Simulation summary

V_As–S complex near the interface of Al2O3 with As-terminated In0.5Ga0.5As(001), 1.1 Å into the In0.5Ga0.5As from interface 1, the upper As-terminated (001) face of In0.5Ga0.5As against Al2O3 by HSE06 hybrid DFT (remark: one site in one model; shallow levels aren't counted) -> lowest-energy charge state over the entire In0.5Ga0.5As bandgap 1 e